A surface Al atom (bonded to 6 Ru and 4 Al, and to I and Ti of the adsorbate; 0.1 Å below the adsorbate-free surface's top heavy atom; one of 2 alike) beside reacted TiI4 (split into I3Ti (on Al and Ru) and I (on Al and Ru)) on bare RuAl(110) (coverage 1.00 per nm²) was studied in r2SCAN on r2SCAN+rVV10 geometries (remark: other products may be lower), where its Bader effective charge of aluminum in the ground state equals 1.95 e, its final-state Bader charge of Al, including the core-hole charge equals 0.42 e and its range of initial-state Al 2p3/2 core-level shifts among like atoms (max − min) equals 0.11 eV. Within r2SCAN on r2SCAN+rVV10 geometries, a surface Al atom (bonded to 3 N, and to O of the adsorbate; 0.1 Å below the adsorbate-free surface's top heavy atom) beside intact adsorbed MeOH on bare AlN(10-10) (coverage 1.08 per nm²) (remark: at best metastable, as a reacted form is lower) is found to have a Bader effective charge of aluminum in the ground state of 2.41 e and a final-state Bader charge of Al, including the core-hole charge of 2.73 e. A surface Al atom (bonded to 6 Ni and 4 Al, and to C of the adsorbate; level with the adsorbate-free surface's top heavy atom) beside reacted InMe3 (split into C2H6In (on Al and Ni) and CH3 (on Al and Ni)) on clean (110)-oriented NiAl surface (adsorbed at an areal density of 1.08/nm²) was studied in r2SCAN on r2SCAN+rVV10 geometries (remark: other products may be lower), where its Bader effective charge of aluminum in the ground state equals 1.79 e and its final-state Bader charge of Al, including the core-hole charge equals 0.30 e. A surface Al atom (bonded to 3 O, and to Cl of the adsorbate; 0.5 Å above the adsorbate-free surface's top heavy atom) beside reacted SiMeCl3 (split into CH3Cl2Si (on Al and O) and Cl (on Al)) on clean α-Al2O3(0001) (adsorbed at an areal density of 0.73/nm²) was studied in r2SCAN on r2SCAN+rVV10 geometries (remark: other products may be lower), where its Bader effective charge of aluminum in the ground state equals 2.47 e and its final-state Bader charge of Al, including the core-hole charge equals 2.89 e.